Task: estimate the HSE06 result for GaAl3As2PSb (Cm).
Answer: formation energy -0.49 eV/atom